| Crystal | System | Functional | Remark | Result |
|---|---|---|---|---|
| α-cristobalite SiO2(101) slab with single (Q3) silanols at a coverage of 4.9 nm⁻² | Al atom (bonded to 3 Cl, and to O of the surface) of intact adsorbed Al2Cl6, at a coverage of 0.61/nm² | r²SCAN ΔSCF on r²SCAN+rVV10 geometries | not checked against measurements; partly dissociated, with a bond stretched by over 18%; at best metastable, as a reacted form is lower | core-level Al 2p3/2 binding-energy shift (relative to Al bonded to 4 Cl in gaseous Al2Cl6) -0.96 eV; initial-state part of the Al 2p3/2 shift (relative to Al bonded to 4 Cl in gaseous Al2Cl6) -0.46 eV; final-state (screening) part of the Al 2p3/2 shift (relative to Al bonded to 4 Cl in gaseous Al2Cl6) -0.50 eV |
| bare NiAl(110) | surface Al atom (bonded to 6 Ni and 4 Al, and to Cl of the adsorbate; 0.1 Å above the adsorbate-free surface's top heavy atom) beside intact adsorbed MoOCl4, coverage 1.08 per nm² | PBEsol ΔSCF on r²SCAN+rVV10 geometries | its lab check passed, but had no case like this; may be in another magnetic state; at best metastable, as a reacted form is lower | core-level Al 2p3/2 binding-energy shift (relative to the substrate's own line) 0.38 eV |
| pristine RuAl (110) facet | surface Al atom (bonded to 6 Ru and 4 Al, and to Cl and P of the adsorbate; level with the adsorbate-free surface's top heavy atom; one of 2 alike) beside reacted PCl3 (split into P (on Al and Ru) and 3 × Cl (on Al and Ru)), at a coverage of 1.00/nm² | RPBE ΔSCF on r²SCAN+rVV10 geometries | its lab check passed, but had no case like this; other products may be lower | core-level Al 2p3/2 binding-energy shift (relative to the substrate's own line) 1.06 eV |
| amorphous Al2O3 surface at a coverage of 7.2 OH per nm² | surface Al atom (bonded to 4 O, and to C of the adsorbate; 1.5 Å below the adsorbate-free surface's top heavy atom) beside reacted ZnEt2 (split into C2H5Zn (on O) and C2H5 (on Al)), at a coverage of 0.45/nm² | HSE06 ΔSCF on r²SCAN+rVV10 geometries | its lab check passed, but had no case like this; one small patch, and a learned potential made the glass; the surface is metastable, as it has a lower form; other products may be lower | core-level Al 2p3/2 binding-energy shift (relative to the substrate's own line) -0.30 eV |
| pristine CoSi2(111) terminated by a complete Si–Co–Si triple layer | Al atom (in CH3AlCl; bonded to C and Cl, and to Co and 2 Si of the surface) of reacted AlMe2Cl (split into CH3AlCl (on Co and Si) and CH3 (on Si)), at a coverage of 0.91/nm² | RPBE ΔSCF on r²SCAN+rVV10 geometries | not checked against measurements; other products may be lower | core-level Al 2p3/2 binding-energy shift (relative to Al bonded to 2 C and Cl in gaseous AlMe2Cl, after adding the adsorbate-free surface's work function) -2.10 eV |
| bare AlN(10-10) | surface Al atom (bonded to 3 N, and to O of the adsorbate; 0.1 Å below the adsorbate-free surface's top heavy atom) beside intact adsorbed H2O2, coverage 1.08 per nm² | r²SCAN ΔSCF on r²SCAN+rVV10 geometries | its lab check passed, but had no case like this; at best metastable, as a reacted form is lower | core-level Al 2p3/2 binding-energy shift (relative to the substrate's own line) 0.56 eV; initial-state part of the Al 2p3/2 shift (relative to the substrate's own line) 0.28 eV; final-state (screening) part of the Al 2p3/2 shift (relative to the substrate's own line) 0.28 eV |
| β-Si3N4(0001) slab terminated by 6.0 NH2 and 6.0 NH per square nanometer of surface | Al atom (bonded to 3 C, and to N of the surface) of intact adsorbed AlMe3, at a coverage of 0.67/nm² | PBEsol ΔSCF on r²SCAN+rVV10 geometries | not checked against measurements | core-level Al 2p3/2 binding-energy shift (relative to Al bonded to 3 C in gaseous AlMe3) -3.39 eV |
| bare (110)-oriented molybdenum surface | Al atom (in C4H10AlO; bonded to O and C, and to 2 Mo of the surface) of reacted AlMe2(OiPr) (split into C4H10AlO (on Mo) and CH3 (on Mo)), at a coverage of 0.89/nm² | r²SCAN ΔSCF on r²SCAN+rVV10 geometries | not checked against measurements; other products may be lower | core-level Al 2p3/2 binding-energy shift (relative to Al bonded to O and 2 C in gaseous AlMe2(OiPr), after adding the adsorbate-free surface's work function) -2.27 eV; initial-state part of the Al 2p3/2 shift (relative to Al bonded to O and 2 C in gaseous AlMe2(OiPr), after adding the adsorbate-free surface's work function) 1.08 eV; final-state (screening) part of the Al 2p3/2 shift (relative to Al bonded to O and 2 C in gaseous AlMe2(OiPr), after adding the adsorbate-free surface's work function) -3.35 eV |